Simulation summary

* MgZn3Te4 (space group P3m1), (11-20) surface, 10.8 Å film: sX-LDA (remark: doubtful: it includes the strain energy of another functional's geometry) E$_{surf}$ 0.35 J m⁻²
* Al$_{6}$PAs$_{5}$ (space group Cm, #8), (010) surface plane, 18.0 Å thick layer: DFT-PBEsol E$_{surf}$ 0.82 J m⁻²
* CdZn2STe2 (space group Imm2), (100) surface, 12.6 Å film: PBEsol+U (remark: doubtful: it includes the strain energy of another functional's geometry) E$_{surf}$ 0.28 J m⁻²
* Pt$_{2}$NiAl$_{4}$ (space group R$\bar{3}$m, #166), (10$\bar{1}$0) surface plane, 6.0 Å thick layer: DFT-r2SCAN E$_{surf}$ 1.79 J m⁻²
* ZnV2O6 (space group Amm2), (110) surface, 5.6 Å film: vdW-DF-cx (remark: doubtful: it includes the strain energy of another functional's geometry) E$_{surf}$ 0.51 J m⁻²
* ordered Hf$_{0.5}$Ti$_{0.5}$As$_{0.5}$P$_{0.5}$ (space group P$\bar{3}$m1, #164), (11$\bar{2}$0) surface plane, 5.4 Å thick layer: PET-MAD-S 1.6 (machine-learned potential) E$_{surf}$ 1.83 J m⁻²
* IrSiTe (space group P2$_{1}$/c, #14), (001) surface plane, 11.6 Å thick layer: DFT-PBEsol E$_{surf}$ 1.27 J m⁻²
* Fe$_{5}$PtPdNi$_{3}$ (space group Amm2, #38), (010) surface plane, 5.4 Å thick layer: DFT-r2SCAN (remark: doubtful: it includes the strain energy of another functional's geometry) E$_{surf}$ 2.32 J m⁻²
* Co$_{2}$Zn$_{2}$Ga (space group P4/mbm, #127), (100) surface plane, 11.8 Å thick layer: PET-OMat-S (machine-learned potential) E$_{surf}$ 1.60 J m⁻²
* SiO$_{2}$ (space group R32, #155), (10$\bar{1}$0) surface plane, 4.6 Å thick layer: PET-MAD-S 1.6 (machine-learned potential) E$_{surf}$ 1.20 J m⁻²; vs measured: SiO2 (quartz, P3121): surface energy 1.03 J/m² (single crystal, (10-10) face, fracture surface energy)
* TiAl$_{2}$ (space group Pmmn, #59), (100) surface plane, 4.6 Å thick layer: DFT-PBEsol E$_{surf}$ 1.59 J m⁻²
* FePt$_{4}$ (space group I4/m, #87), (110) surface plane, 4.3 Å thick layer: DFT-PBEsol E$_{surf}$ 2.53 J m⁻²
* FePt$_{2}$ (space group I4$_{1}$/amd, #141), (001) surface plane, 11.5 Å thick layer: DFT-r2SCAN E$_{surf}$ 2.38 J m⁻²
* L12 Au$_{3}$Cu, (311) surface plane, 3.6 Å thick layer: DFT-HSE06 (remark: doubtful: it includes the strain energy of another functional's geometry) E$_{surf}$ 0.96 J m⁻²
* Nb$_{6}$Cr$_{7}$ (space group R$\bar{3}$m, #166), (10$\bar{1}$1) surface plane, 4.2 Å thick layer: DFT-HSE06 (remark: doubtful: it includes the strain energy of another functional's geometry) E$_{surf}$ 2.93 J m⁻²
* Zr$_{2}$Ti$_{3}$Ge$_{4}$ (space group P2$_{1}$/c, #14), (010) surface plane, 6.9 Å thick layer: HSEsol (remark: doubtful: it includes the strain energy of another functional's geometry) E$_{surf}$ 2.40 J m⁻²
* ordered Hf$_{0.5}$Ti$_{0.5}$Se$_{2}$ (space group Imma, #74), (110) surface plane, 5.2 Å thick layer: DFT-PBEsol E$_{surf}$ 0.48 J m⁻²
* BaCF (space group C2/m), (010) surface, 10.8 Å film: DFT-PBEsol (remark: doubtful: the cell isn't fully relaxed) E$_{surf}$ 0.53 J m⁻²
* La$_{2}$YNi$_{2}$B$_{2}$N$_{3}$ (space group I4/mmm, #139), (100) surface plane, 3.6 Å thick layer: HISS (remark: doubtful: it includes the strain energy of another functional's geometry) E$_{surf}$ 1.45 J m⁻²
* ordered Cd$_{0.5}$Zn$_{0.5}$S (space group Pmn2$_{1}$, #31), (110) surface plane, 10.2 Å thick layer: DFT-r2SCAN E$_{surf}$ 0.41 J m⁻²
* YHfSb (space group P4/nmm, #129), (100) surface plane, 8.5 Å thick layer: DFT-PBEsol E$_{surf}$ 1.53 J m⁻²
* MAX-phase V$_{2}$CGe, (11$\bar{2}$0) surface plane, 5.9 Å thick layer: r2SCAN+D3(BJ)-ATM E$_{surf}$ 2.81 J m⁻²
* Mg$_{2}$Au$_{4}$CuSn (space group R$\bar{3}$m, #166), (10$\bar{1}$0) surface plane, 5.3 Å thick layer: DFT-r2SCAN E$_{surf}$ 0.75 J m⁻²
* Cd2OSe (space group Cmc21), (100) surface, 5.6 Å film: DFT-PBEsol E$_{surf}$ 0.60 J m⁻²
* PbSe$_{2}$ (space group I4/mcm, #140), (100) surface plane, 12.8 Å thick layer: DFT-HSE06 (remark: doubtful: it includes the strain energy of another functional's geometry) E$_{surf}$ 0.32 J m⁻²
* YRh$_{2}$PdGa$_{4}$ (space group R$\bar{3}$m, #166), (11$\bar{2}$0) surface plane, 10.5 Å thick layer: PET-MAD-S 1.6 (machine-learned potential) E$_{surf}$ 1.46 J m⁻²
* Au$_{4}$Al (space group Cmmm, #65), (010) surface plane, 19.5 Å thick layer: PET-OMAD-S (machine-learned potential) E$_{surf}$ 1.04 J m⁻²
* AgTeI (space group C2/m, #12), (100) surface plane, 10.9 Å thick layer: PET-OMat-S (machine-learned potential) E$_{surf}$ 0.05 J m⁻²
* ScAg$_{4}$ (space group I4/m, #87), (110) surface plane, 13.8 Å thick layer: AM05 (remark: doubtful: it includes the strain energy of another functional's geometry) E$_{surf}$ 1.50 J m⁻²
* Y$_{3}$Ir (space group Pnma, #62), (100) surface plane, 3.6 Å thick layer: DFT-PBEsol E$_{surf}$ 1.35 J m⁻²
* MgSbSe$_{2}$I (space group C2/m, #12), (100) surface plane, 6.6 Å thick layer: DFT-HSE06 E$_{surf}$ 0.16 J m⁻²
* V5Mn6Ge (space group Cmmm), (010) surface, 12.0 Å film: PET-OMat-S (machine-learned potential) E$_{surf}$ 3.02 J m⁻²